With DFT (PBE), we obtain for La<sub>2</sub>CuVS<sub>6</sub> (No. 225) (remark: doubtful: it includes the strain energy of another functional's geometry) a formation energy of -1.11 eV/atom.
With PBE+U, we obtain for K<sub>2</sub>B<sub>2</sub>VO<sub>6</sub> (No. 166) a formation energy of -2.59 eV/atom.
With MS2, we obtain for BaFe<sub>2</sub>PSb (No. 107) (remark: doubtful: it includes the strain energy of another functional's geometry) a formation energy of -0.38 eV/atom.
Calculations on LaBiFe2O6 (R3) with revTPSS (remark: doubtful: it includes the strain energy of another functional's geometry) yield a formation energy of -1.85 eV/atom.
Calculations on Ba<sub>2</sub>BiTaO<sub>6</sub> (No. 123) with DFT (PBE) yield a formation energy of -2.37 eV/atom.
With r²SCAN+rVV10, we obtain for Sn<sub>6</sub>GeSi<sub>9</sub> (No. 160) (remark: doubtful: it includes the strain energy of another functional's geometry) a formation energy of 0.16 eV/atom.
Calculations on SnGeSb4Te8 (R-3m) with DFT (LDA) (remark: doubtful: it includes the strain energy of another functional's geometry) yield a formation energy of -0.09 eV/atom.
Calculations on Sn<sub>3</sub>S<sub>2</sub>Se<sub>4</sub> (No. 12) (C2/m-type order, 33% pairs of dissimilar atoms) with PBE+D3(BJ) yield a formation energy of -0.42 eV/atom.
With DFT (PBEsol), we obtain for B2NSb (P3m1) a formation energy of 0.72 eV/atom.
Calculations on Al<sub>5</sub>InSb<sub>4</sub>As<sub>2</sub> (No. 8) with DFT (r2SCAN) (remark: doubtful: it includes the strain energy of another functional's geometry) yield a formation energy of -0.33 eV/atom.
Calculations on LiCuH<sub>2</sub> (No. 166) (C2/m symmetry prior to optimization) with DFT (PBE) yield a formation energy of -0.12 eV/atom.
With DFT (PBEsol), we obtain for PbSnCdTe<sub>3</sub> (No. 107) a formation energy of -0.29 eV/atom.
With optB88-vdW, we obtain for Y4AlN5 (R-3m) (remark: doubtful: it includes the strain energy of another functional's geometry) a formation energy of -1.98 eV/atom.
Calculations on SrSn<sub>6</sub>N<sub>8</sub> (No. 44) with WC (remark: doubtful: it includes the strain energy of another functional's geometry) yield a formation energy of 0.09 eV/atom.
With MS2, we obtain for CuPt-ordered Ga2PAs (R3m) (remark: doubtful: it includes the strain energy of another functional's geometry) a formation energy of -0.37 eV/atom.
With MACE-MPA-0 (machine-learned potential), we obtain for In<sub>6</sub>AlP<sub>7</sub> (No. 119) a formation energy of -0.28 eV/atom.
Calculations on GaAl<sub>3</sub>O<sub>6</sub> (No. 148) (R-3-type order, 50% pairs of dissimilar atoms) with DFT (PBE) yield a formation energy of -2.71 eV/atom.
Calculations on chalcopyrite AgGaSe2 (I-42d) with DFT (PBEsol) yield a formation energy of -0.41 eV/atom. Experiment gives it a formation enthalpy of -239.4 kJ/mol (298 K, EMF).
Calculations on InB<sub>5</sub>P<sub>6</sub> (No. 8) with DFT (PBE) yield a formation energy of -0.09 eV/atom.
Calculations on HfTe<sub>2</sub> (No. 164) with r²SCAN+rVV10 (remark: doubtful: it includes the strain energy of another functional's geometry) yield a formation energy of -0.96 eV/atom.
Calculations on ScRuB (No. 189) with DFT (PBE) (remark: doubtful: it includes the strain energy of another functional's geometry) yield a formation energy of -0.51 eV/atom.
Calculations on CaFeReO<sub>6</sub> (No. 7) with PBE+U yield a formation energy of -2.26 eV/atom.
With DFT (PBEsol), we obtain for Ca3NP (Pm-3m) a formation energy of -1.10 eV/atom.
With WC, we obtain for NaNbO<sub>3</sub> (No. 6) (remark: doubtful: it includes the strain energy of another functional's geometry) a formation energy of -2.53 eV/atom. In the lab, NaNbO3 (Pbcm) shows a formation enthalpy of -1315.9 kJ/mol (298 K).
Calculations on HfZrNb<sub>2</sub>O<sub>8</sub> (No. 21) with DFT (PBE) yield a formation energy of -2.96 eV/atom.
Calculations on MnRuCo<sub>2</sub>Pt<sub>2</sub>Ni<sub>2</sub> (No. 123) with DFT (PBE) yield a formation energy of -0.03 eV/atom.
Calculations on ZrTiNb4N6 (C2) with DFT (r2SCAN) yield a formation energy of -1.45 eV/atom.
Calculations on Ge2CO6 (C2) with DFT (LDA) yield a formation energy of -1.66 eV/atom.
Calculations on 15R-ZnS (No. 160) (relaxed from R3m polymorph 2) with r²SCAN+rVV10 (remark: doubtful: it includes the strain energy of another functional's geometry) yield a formation energy of -1.01 eV/atom. When ZnS (phase not stated) is measured, the formation enthalpy is -206 kJ/mol (298 K).
With r²SCAN+rVV10, we obtain for Pb<sub>3</sub>S<sub>2</sub>Te (No. 139) a formation energy of -0.59 eV/atom.
With DFT (LDA), we obtain for RuFe<sub>3</sub>C<sub>4</sub> (No. 146) a formation energy of 0.45 eV/atom.
With DFT (PBE), we obtain for ReMoO<sub>6</sub> (No. 10) a formation energy of -1.76 eV/atom.